Relaxed structures from a DFT study of O on C's site at the Si core of the Frank partial of vacancy type in SiC (P63mc)

They can include metastable forms and reference structures, such as a clean host or a free molecule. Learned potentials proposed many of the starting structures, and made any amorphous part.

The defect in the dipole's cell (C359OSi360), relaxed in r2SCAN:
720
Lattice="15.9459 -19.0004 0.0069 16.0182 19.0004 0.1043 0 0 12.3107" pbc="T T T"
Si 19.475 -8.431 0.046
C 14.197 -6.48 0.046
C 21.252 -8.997 0.05
Si 24.797 -8.046 0.065
C 19.482 -6.545 0.064
Si 15.984 -5.922 0.06
Si 21.238 -5.862 0.067
C 16.032 -4.055 0.09
C 21.256 -3.999 0.082
C 10.708 -3.702 0.062
Si 17.797 -3.433 0.092
Si 12.549 -3.33 0.093
C 17.872 -1.563 0.118
Si 16.134 -0.932 0.134
Si 21.351 -0.899 0.109
Si 19.529 1.545 0.147
C 8.984 2.864 0.115
C 14.293 3.41 0.146
C 19.494 3.42 0.121
Si 10.732 3.744 0.145
Si 21.256 3.975 0.111
Si 16.034 4.054 0.13
C 10.687 5.602 0.11
Si 7.116 5.745 0.065
C 21.281 5.845 0.095
C 16.012 5.928 0.109
Si 12.458 6.37 0.11
Si 17.774 6.566 0.1
C 7.125 7.652 0.064
C 12.468 8.248 0.092
C 17.771 8.46 0.085
Si 10.659 8.675 0.084
Si 15.994 9.07 0.086
C 10.662 10.556 0.067
C 12.689 -1.507 0.169
Si 10.979 -0.867 0.223
C 16.117 0.931 0.156
C 21.25 0.921 0.17
Si 14.386 1.55 0.183
C 11.039 0.92 0.281
Si 9.22 1.024 0.39
Si 6.352 0.232 1.224
C 7.996 -3.314 1.407
Si 4.455 -2.306 1.424
C 4.487 -0.357 1.353
Si 0.788 0.318 1.445
C 16.77 -16.755 1.484
C 18.613 -14.2 1.524
C 13.237 -14.006 1.516
Si 15.045 -13.465 1.523
Si 20.405 -13.517 1.549
C 15.045 -11.557 1.546
C 9.733 -11.077 1.526
Si 13.291 -10.801 1.541
C 7.945 -8.379 1.506
Si 11.515 -8.134 1.541
C 6.163 -5.671 1.48
Si 7.968 -5.219 1.464
C 2.625 -2.903 1.455
C 25.312 0.462 1.528
C 6.343 2.285 1.48
Si 2.661 2.879 1.477
C 20.4 -11.588 1.574
Si 18.609 -10.992 1.562
C 18.598 -9.095 1.579
C 13.268 -8.916 1.556
C 23.924 -8.751 1.602
Si 16.832 -8.449 1.575
Si 22.119 -8.305 1.594
C 16.845 -6.563 1.597
C 22.119 -6.437 1.605
C 11.52 -6.256 1.556
Si 18.612 -5.932 1.605
Si 13.341 -5.823 1.587
Si 23.867 -5.711 1.604
C 18.648 -4.062 1.626
C 13.398 -3.977 1.628
C 23.848 -3.888 1.605
Si 15.184 -3.412 1.634
Si 20.399 -3.4 1.625
Si 9.816 -3.007 1.604
Si 25.499 -2.976 1.603
C 29.117 -2.97 1.591
C 20.492 -1.544 1.646
Si 24.209 -1.078 1.592
C 30.889 -0.317 1.571
Si 27.099 -0.023 1.563
O 27.375 2.909 1.601
Si 29.22 3.107 1.601
Si 8.035 3.307 1.629
C 22.108 3.35 1.649
Si 23.88 3.802 1.601
C 8.026 5.217 1.616
C 23.938 5.654 1.61
C 18.644 5.929 1.641
Si 25.744 6.038 1.62
Si 9.776 6.094 1.641
Si 15.128 6.531 1.646
Si 20.419 6.501 1.632
C 9.796 7.977 1.626
Si 7.981 8.371 1.605
C 15.124 8.418 1.628
C 20.42 8.388 1.619
Si 23.989 8.733 1.616
Si 13.33 8.933 1.628
Si 18.657 9.072 1.621
C 13.32 10.832 1.611
C 18.643 10.973 1.607
Si 11.51 11.286 1.606
Si 22.2 11.418 1.604
Si 16.859 11.625 1.607
C 11.495 13.2 1.598
C 16.841 13.55 1.592
Si 13.221 14.053 1.594
Si 18.638 14.17 1.583
Si 14.975 16.734 1.576
C 15.276 -1.55 1.673
Si 13.55 -0.912 1.705
Si 18.732 -0.933 1.657
C 13.563 0.928 1.734
C 18.681 0.928 1.683
Si 22.203 1.484 1.717
Si 16.953 1.561 1.69
C 11.677 3.321 1.695
C 16.896 3.439 1.67
Si 13.41 3.988 1.682
Si 18.646 4.05 1.659
C 13.372 5.839 1.652
C 9.947 -1.176 1.793
Si 11.825 1.507 1.793
C 8.76 -0.068 2.039
C 7.278 -0.559 2.609
Si 7.178 -2.508 2.901
Si 3.562 0.305 2.926
Si 15.866 -16.091 3.021
Si 8.845 -7.841 3.045
C 8.832 -5.943 3.021
Si 5.311 -4.946 3.012
C 5.343 -3.001 2.973
C 1.712 -0.326 2.97
C 3.578 2.237 3.006
Si 5.4 2.908 3.028
C 15.909 -14.168 3.056
Si 17.714 -13.552 3.068
Si 12.392 -13.259 3.071
C 17.716 -11.634 3.095
C 12.39 -11.361 3.077
Si 15.946 -10.958 3.092
Si 21.264 -10.884 3.121
Si 10.637 -10.55 3.07
C 15.937 -9.067 3.108
C 21.252 -8.997 3.128
C 10.602 -8.664 3.075
Si 14.181 -8.354 3.102
Si 19.474 -8.431 3.123
Si 24.797 -8.046 3.143
C 14.197 -6.48 3.124
C 19.482 -6.545 3.141
C 24.799 -6.176 3.143
Si 15.984 -5.922 3.138
Si 21.237 -5.863 3.146
Si 10.661 -5.564 3.094
Si 26.518 -5.285 3.145
C 10.708 -3.702 3.14
C 26.492 -3.359 3.144
Si 22.993 -3.313 3.147
Si 28.169 -2.421 3.142
C 23.161 -1.421 3.142
C 28.069 -0.332 3.119
Si 29.957 0.335 3.102
Si 24.463 1.258 3.067
C 30.008 2.311 3.113
C 24.738 3.104 3.108
C 5.379 4.871 3.08
Si 7.116 5.746 3.142
C 7.125 7.652 3.141
C 10.662 10.556 3.146
C 21.304 10.847 3.145
C 15.977 10.974 3.149
Si 14.177 11.538 3.148
Si 19.538 11.584 3.143
C 14.15 13.478 3.137
C 19.527 13.506 3.125
Si 15.929 14.177 3.13
C 15.902 16.11 3.115
Si 17.727 16.746 3.098
C 16.032 -4.055 3.168
C 21.255 -3.999 3.159
Si 17.797 -3.433 3.169
Si 12.549 -3.33 3.171
C 17.873 -1.563 3.195
C 12.689 -1.507 3.247
Si 16.134 -0.932 3.212
Si 21.353 -0.901 3.186
C 16.118 0.931 3.233
C 21.257 0.919 3.241
Si 19.534 1.544 3.221
C 8.984 2.864 3.193
C 14.293 3.41 3.224
C 19.496 3.419 3.197
Si 26.514 3.435 3.195
Si 10.732 3.744 3.223
Si 21.258 3.973 3.187
Si 16.034 4.054 3.208
C 26.61 5.299 3.164
C 10.687 5.602 3.188
C 21.281 5.843 3.171
C 16.012 5.928 3.187
Si 23.074 6.331 3.155
Si 12.458 6.37 3.188
Si 17.774 6.566 3.178
C 12.468 8.248 3.17
C 23.079 8.208 3.155
C 17.771 8.46 3.162
Si 10.659 8.675 3.163
Si 21.321 8.955 3.156
Si 15.994 9.07 3.164
Si 10.979 -0.868 3.301
Si 14.386 1.55 3.261
C 11.039 0.92 3.358
Si 9.22 1.024 3.468
Si 6.351 0.232 4.301
C 4.486 -0.356 4.43
Si 7.969 -5.22 4.542
C 7.996 -3.314 4.484
C 2.625 -2.902 4.533
Si 4.454 -2.305 4.502
Si 0.782 0.322 4.52
C 16.764 -16.752 4.555
C 18.613 -14.199 4.602
C 13.236 -14.024 4.593
Si 15.035 -13.476 4.604
Si 20.405 -13.517 4.627
C 15.044 -11.561 4.624
C 9.733 -11.079 4.607
Si 18.609 -10.992 4.641
Si 13.291 -10.805 4.623
C 13.268 -8.918 4.634
C 7.945 -8.38 4.584
Si 11.515 -8.135 4.62
C 11.52 -6.256 4.634
C 6.163 -5.672 4.558
C 30.885 -0.305 4.643
C 25.293 0.461 4.604
Si 27.172 0.513 4.642
C 6.343 2.285 4.558
C 27.375 2.532 4.622
Si 2.657 2.88 4.552
C 20.4 -11.588 4.651
C 18.598 -9.094 4.656
C 23.924 -8.751 4.68
Si 16.832 -8.45 4.653
Si 22.118 -8.306 4.672
C 16.845 -6.563 4.675
C 22.118 -6.439 4.683
Si 18.612 -5.932 4.683
Si 13.341 -5.823 4.665
Si 23.865 -5.711 4.683
C 18.648 -4.062 4.703
C 13.398 -3.977 4.705
C 23.845 -3.893 4.684
Si 15.184 -3.412 4.712
Si 20.4 -3.4 4.703
Si 9.816 -3.007 4.682
Si 25.491 -2.971 4.684
C 29.119 -2.959 4.679
C 20.493 -1.544 4.723
Si 24.227 -1.083 4.671
Si 18.734 -0.933 4.734
Si 29.185 3.042 4.68
Si 8.035 3.307 4.707
C 16.897 3.438 4.747
C 22.109 3.352 4.722
Si 23.887 3.796 4.682
Si 18.647 4.05 4.735
C 8.026 5.217 4.693
C 23.94 5.65 4.686
C 13.372 5.839 4.73
C 18.644 5.928 4.718
Si 25.748 6.032 4.712
Si 9.776 6.094 4.719
Si 15.128 6.531 4.723
Si 20.42 6.5 4.709
C 9.796 7.977 4.704
Si 7.981 8.372 4.683
C 15.124 8.418 4.706
C 20.42 8.387 4.696
Si 23.991 8.732 4.695
Si 13.33 8.933 4.706
Si 18.657 9.072 4.698
C 13.32 10.833 4.69
C 18.643 10.973 4.685
Si 11.51 11.289 4.685
Si 22.201 11.418 4.682
Si 16.859 11.626 4.685
C 11.496 13.204 4.678
C 16.841 13.551 4.671
Si 13.22 14.063 4.677
Si 18.638 14.171 4.661
Si 14.973 16.746 4.654
C 15.276 -1.55 4.751
Si 13.55 -0.912 4.783
C 13.563 0.928 4.812
C 18.685 0.928 4.76
Si 22.199 1.486 4.797
Si 16.955 1.561 4.767
C 11.677 3.321 4.773
Si 13.41 3.988 4.759
C 9.946 -1.176 4.87
Si 11.826 1.507 4.871
C 8.76 -0.068 5.117
C 7.278 -0.559 5.686
Si 7.178 -2.508 5.979
C 1.71 -0.323 6.048
Si 3.56 0.306 6.004
C 14.036 -16.685 6.102
Si 15.867 -16.092 6.107
C 15.913 -14.168 6.135
Si 17.713 -13.551 6.146
Si 12.384 -13.282 6.141
Si 10.639 -10.554 6.149
Si 8.846 -7.842 6.123
C 8.832 -5.944 6.099
Si 5.311 -4.946 6.09
C 5.343 -3.001 6.051
Si 24.455 1.262 6.12
C 3.576 2.238 6.082
Si 5.399 2.909 6.105
C 17.717 -11.634 6.173
C 12.387 -11.371 6.154
Si 15.946 -10.961 6.169
Si 21.264 -10.884 6.199
C 15.937 -9.068 6.186
C 21.252 -8.997 6.206
C 10.602 -8.666 6.153
Si 14.181 -8.355 6.18
Si 19.474 -8.431 6.201
Si 24.798 -8.043 6.221
C 14.197 -6.48 6.201
C 19.482 -6.546 6.219
C 24.8 -6.173 6.22
Si 15.984 -5.923 6.216
Si 21.237 -5.863 6.223
Si 10.661 -5.564 6.172
Si 26.519 -5.269 6.222
C 16.032 -4.055 6.246
C 21.254 -4 6.237
C 10.708 -3.702 6.217
Si 17.798 -3.433 6.247
Si 12.549 -3.33 6.248
Si 22.992 -3.312 6.224
C 26.493 -3.339 6.219
Si 28.155 -2.34 6.208
C 23.157 -1.422 6.217
C 28.076 -0.264 6.18
Si 29.954 0.355 6.19
C 24.712 3.102 6.205
Si 26.534 3.337 6.218
C 5.379 4.871 6.158
C 26.609 5.261 6.233
Si 7.116 5.746 6.22
C 21.281 5.843 6.248
Si 23.075 6.327 6.232
C 7.125 7.652 6.219
C 12.467 8.248 6.248
C 23.079 8.205 6.232
C 17.77 8.46 6.24
Si 10.659 8.676 6.241
Si 21.321 8.953 6.233
Si 15.994 9.071 6.241
C 10.662 10.557 6.224
C 21.304 10.847 6.223
C 15.976 10.976 6.227
Si 14.176 11.542 6.226
Si 19.539 11.584 6.221
C 14.15 13.483 6.216
C 19.528 13.506 6.203
Si 15.928 14.182 6.207
C 15.901 16.116 6.193
Si 17.725 16.75 6.175
C 17.873 -1.563 6.272
C 12.689 -1.507 6.325
Si 16.134 -0.932 6.289
Si 21.355 -0.902 6.265
C 16.119 0.931 6.31
C 21.254 0.92 6.322
Si 19.533 1.544 6.301
Si 14.387 1.55 6.338
C 8.984 2.864 6.271
C 14.293 3.41 6.301
C 19.496 3.419 6.274
Si 10.732 3.744 6.301
Si 21.259 3.973 6.264
Si 16.035 4.054 6.285
C 10.687 5.602 6.265
C 16.012 5.928 6.264
Si 12.458 6.37 6.266
Si 17.775 6.565 6.256
Si 10.979 -0.868 6.379
C 11.038 0.92 6.436
Si 9.22 1.024 6.546
Si 6.35 0.233 7.379
C 4.485 -0.355 7.508
C 16.774 -16.75 7.639
C 6.164 -5.672 7.635
Si 7.969 -5.22 7.62
C 7.996 -3.314 7.562
C 2.625 -2.901 7.61
Si 4.454 -2.305 7.58
Si 0.782 0.325 7.601
C 6.341 2.285 7.635
Si 2.658 2.88 7.632
C 18.615 -14.199 7.68
C 13.236 -14.028 7.671
Si 15.033 -13.479 7.678
Si 20.405 -13.517 7.704
C 15.044 -11.563 7.702
C 20.4 -11.588 7.729
C 9.734 -11.09 7.682
Si 18.609 -10.992 7.718
Si 13.29 -10.81 7.697
C 18.598 -9.094 7.734
C 13.268 -8.921 7.711
Si 16.832 -8.45 7.73
C 7.945 -8.383 7.661
Si 22.118 -8.305 7.749
Si 11.516 -8.135 7.697
C 11.52 -6.256 7.711
Si 13.341 -5.823 7.742
C 29.11 -2.937 7.746
Si 24.225 -1.081 7.743
C 30.89 -0.303 7.727
C 25.286 0.465 7.677
Si 27.182 0.526 7.72
C 16.842 13.553 7.747
Si 13.216 14.079 7.749
Si 18.638 14.172 7.738
Si 14.969 16.754 7.731
C 23.924 -8.75 7.758
C 16.845 -6.563 7.752
C 22.118 -6.439 7.76
Si 18.612 -5.932 7.76
Si 23.865 -5.71 7.759
C 18.648 -4.062 7.781
C 13.398 -3.977 7.783
C 23.845 -3.893 7.761
Si 15.185 -3.412 7.79
Si 20.399 -3.4 7.78
Si 9.816 -3.007 7.759
Si 25.49 -2.966 7.759
C 15.277 -1.55 7.828
C 20.491 -1.543 7.801
Si 18.733 -0.932 7.812
C 18.682 0.929 7.838
Si 16.954 1.561 7.845
C 27.374 2.528 7.751
Si 29.185 3.035 7.755
Si 8.034 3.307 7.784
C 16.897 3.439 7.825
C 22.1 3.354 7.806
Si 23.882 3.791 7.757
Si 13.411 3.988 7.837
Si 18.648 4.05 7.813
C 8.025 5.217 7.771
C 23.938 5.647 7.765
C 13.372 5.839 7.808
C 18.644 5.929 7.796
Si 25.753 6.01 7.775
Si 9.776 6.094 7.797
Si 15.128 6.532 7.801
Si 20.42 6.5 7.786
C 9.795 7.977 7.781
Si 7.981 8.372 7.76
C 15.124 8.418 7.784
C 20.42 8.387 7.774
Si 23.993 8.727 7.772
Si 13.329 8.934 7.783
Si 18.657 9.072 7.776
C 13.319 10.834 7.766
C 18.643 10.973 7.762
Si 11.51 11.293 7.761
Si 22.201 11.416 7.76
Si 16.859 11.627 7.762
C 11.496 13.21 7.753
C 9.946 -1.177 7.948
Si 13.55 -0.912 7.86
C 13.563 0.928 7.889
Si 11.826 1.507 7.948
Si 22.185 1.49 7.883
C 11.677 3.321 7.851
C 8.76 -0.068 8.194
C 7.277 -0.559 8.764
C 5.343 -3.001 9.128
Si 7.178 -2.508 9.056
C 1.709 -0.323 9.128
Si 3.559 0.306 9.083
C 14.035 -16.686 9.19
Si 15.866 -16.093 9.185
C 15.912 -14.168 9.212
Si 17.713 -13.552 9.222
Si 12.383 -13.283 9.211
C 12.387 -11.372 9.232
Si 15.946 -10.961 9.244
Si 10.639 -10.555 9.22
C 10.602 -8.667 9.229
Si 8.846 -7.842 9.199
C 8.832 -5.944 9.176
Si 10.661 -5.564 9.249
Si 5.311 -4.946 9.167
Si 24.448 1.262 9.189
C 3.575 2.238 9.163
Si 5.398 2.909 9.185
C 5.379 4.871 9.236
C 17.717 -11.634 9.25
Si 21.264 -10.884 9.276
C 15.937 -9.068 9.263
C 21.252 -8.997 9.283
Si 14.181 -8.355 9.255
Si 19.474 -8.431 9.279
Si 24.798 -8.043 9.298
C 14.197 -6.48 9.279
C 19.482 -6.546 9.297
C 24.8 -6.173 9.298
Si 15.984 -5.923 9.293
Si 21.237 -5.863 9.3
Si 26.519 -5.27 9.298
C 16.032 -4.055 9.323
C 21.254 -4 9.315
C 10.708 -3.702 9.295
Si 17.798 -3.433 9.325
Si 12.549 -3.33 9.326
Si 22.991 -3.312 9.299
C 26.492 -3.34 9.296
Si 28.154 -2.342 9.282
C 23.156 -1.422 9.294
Si 21.354 -0.902 9.342
C 28.071 -0.265 9.272
Si 29.952 0.355 9.27
C 8.984 2.864 9.348
C 24.709 3.1 9.287
Si 26.532 3.334 9.296
Si 21.257 3.976 9.344
C 26.607 5.259 9.315
C 10.687 5.602 9.343
Si 7.116 5.746 9.298
C 21.28 5.845 9.327
C 16.012 5.928 9.342
Si 23.075 6.327 9.307
Si 12.458 6.37 9.343
Si 17.775 6.566 9.333
C 7.125 7.652 9.297
C 12.467 8.248 9.325
C 23.079 8.205 9.31
C 17.77 8.46 9.317
Si 10.659 8.676 9.317
Si 21.321 8.953 9.311
Si 15.994 9.071 9.319
C 10.662 10.557 9.3
C 21.304 10.846 9.3
C 15.976 10.975 9.303
Si 14.176 11.541 9.3
Si 19.538 11.584 9.298
C 14.15 13.482 9.285
C 19.527 13.506 9.28
Si 15.929 14.181 9.283
C 15.902 16.115 9.269
Si 17.725 16.749 9.253
C 17.873 -1.563 9.35
C 12.689 -1.507 9.402
Si 16.134 -0.932 9.367
C 16.118 0.932 9.388
C 21.247 0.92 9.404
Si 19.528 1.545 9.381
Si 14.386 1.55 9.416
C 14.293 3.41 9.379
C 19.495 3.42 9.355
Si 10.732 3.744 9.378
Si 16.035 4.054 9.363
Si 10.979 -0.868 9.456
C 11.039 0.92 9.513
Si 9.22 1.024 9.623
Si 6.351 0.232 10.457
C 7.996 -3.314 10.639
C 4.486 -0.356 10.586
C 16.763 -16.753 10.723
C 13.235 -14.025 10.75
C 7.945 -8.38 10.738
C 6.163 -5.672 10.713
Si 7.969 -5.22 10.697
C 2.625 -2.902 10.688
Si 4.454 -2.305 10.657
Si 0.78 0.321 10.681
C 6.342 2.285 10.713
Si 2.656 2.88 10.713
C 18.613 -14.2 10.758
Si 15.034 -13.477 10.752
Si 20.405 -13.517 10.782
C 15.044 -11.562 10.779
C 20.4 -11.588 10.807
C 9.733 -11.081 10.757
Si 18.609 -10.992 10.795
Si 13.291 -10.805 10.771
C 18.598 -9.094 10.812
C 13.268 -8.918 10.788
C 23.924 -8.751 10.835
Si 16.832 -8.45 10.807
Si 22.118 -8.305 10.827
Si 11.515 -8.135 10.773
C 16.845 -6.563 10.83
C 22.118 -6.439 10.838
C 11.52 -6.256 10.788
Si 18.612 -5.932 10.838
Si 13.341 -5.823 10.819
Si 23.865 -5.71 10.836
C 23.844 -3.892 10.839
Si 9.816 -3.007 10.837
Si 25.49 -2.97 10.833
C 29.12 -2.963 10.811
Si 24.224 -1.082 10.816
C 30.881 -0.307 10.811
C 25.279 0.466 10.755
Si 27.165 0.51 10.801
Si 29.183 3.04 10.829
Si 23.885 3.794 10.831
C 8.026 5.217 10.849
C 23.939 5.649 10.845
Si 25.747 6.03 10.839
Si 7.981 8.372 10.838
Si 23.991 8.731 10.848
C 13.32 10.833 10.842
C 18.643 10.973 10.84
Si 11.51 11.289 10.837
Si 22.201 11.417 10.837
Si 16.859 11.626 10.839
C 11.496 13.203 10.828
C 16.841 13.551 10.824
Si 13.22 14.061 10.821
Si 18.638 14.171 10.816
Si 14.972 16.744 10.808
C 18.648 -4.062 10.859
C 13.398 -3.977 10.86
Si 15.184 -3.412 10.867
Si 20.399 -3.4 10.858
C 15.276 -1.55 10.906
C 20.492 -1.544 10.88
Si 13.55 -0.912 10.938
Si 18.733 -0.932 10.891
C 18.68 0.929 10.918
Si 16.952 1.561 10.924
C 27.373 2.53 10.881
Si 8.035 3.307 10.862
C 11.677 3.321 10.928
C 16.896 3.439 10.903
C 22.105 3.356 10.887
Si 13.41 3.988 10.914
Si 18.646 4.05 10.892
C 13.372 5.839 10.885
C 18.644 5.929 10.874
Si 9.776 6.094 10.874
Si 15.128 6.531 10.878
Si 20.419 6.501 10.865
C 9.795 7.977 10.858
C 15.124 8.418 10.861
C 20.42 8.388 10.852
Si 13.33 8.933 10.86
Si 18.657 9.072 10.853
C 9.947 -1.176 11.026
C 13.563 0.928 10.967
Si 11.825 1.507 11.026
Si 22.185 1.49 10.957
C 8.76 -0.068 11.272
C 7.278 -0.559 11.841
Si 7.178 -2.508 12.134
Si 5.311 -4.947 12.244
C 5.343 -3.002 12.206
C 1.712 -0.326 12.204
Si 3.562 0.305 12.159
C 3.578 2.237 12.24
Si 15.864 -16.092 12.27
C 15.908 -14.169 12.291
Si 17.714 -13.552 12.3
Si 12.391 -13.26 12.281
C 17.716 -11.635 12.328
C 12.39 -11.361 12.309
Si 15.946 -10.958 12.321
Si 10.637 -10.55 12.299
C 15.937 -9.067 12.34
C 10.602 -8.664 12.307
Si 14.181 -8.354 12.333
Si 8.845 -7.841 12.277
C 8.832 -5.943 12.254
Si 10.661 -5.564 12.327
Si 28.172 -2.425 12.346
C 28.065 -0.348 12.327
Si 24.45 1.264 12.267
Si 5.4 2.908 12.261
Si 26.512 3.429 12.319
C 5.379 4.87 12.313
C 15.902 16.109 12.346
Si 17.726 16.746 12.33
Si 21.264 -10.884 12.354
C 24.799 -6.176 12.375
Si 26.518 -5.285 12.374
C 26.493 -3.36 12.369
Si 22.993 -3.311 12.377
C 23.16 -1.415 12.371
Si 29.952 0.331 12.359
C 30.004 2.31 12.388
C 24.732 3.105 12.379
C 26.61 5.295 12.387
Si 23.074 6.331 12.384
C 23.079 8.208 12.387
Si 21.321 8.955 12.388
C 21.304 10.847 12.378
C 15.977 10.974 12.381
Si 14.177 11.537 12.378
Si 19.538 11.584 12.376
C 14.15 13.477 12.365
C 19.527 13.506 12.358
Si 15.929 14.176 12.361
